{"formula": "Sc3CoPt2", "sg": "Cmmm", "xc": "DFT (r2SCAN)", "nearest neighbours (Sc–Co) [Å]": 2.76, "nearest neighbours (Sc–Pt) [Å]": 2.80}
{"formula": "monoclinic Cs₂NaAu₂", "sg": "C2/c", "xc": "DFT (r2SCAN)", "nearest neighbours (Au–Au) [Å]": 2.91, "nearest neighbours (Na–Au) [Å]": 3.08, "nearest neighbours (Cs–Au) [Å]": 3.59}
{"formula": "Ag2TiF6", "sg": "P-31m", "xc": "DFT (r2SCAN)", "nearest neighbours (Ti–F) [Å]": 1.88, "nearest neighbours (Ag–F) [Å]": 2.44}
{"formula": "KVCl4", "sg": "I-4", "xc": "r2SCAN+U+rVV10", "nearest neighbours (V–Cl) [Å]": 2.23, "nearest neighbours (K–Cl) [Å]": 3.37}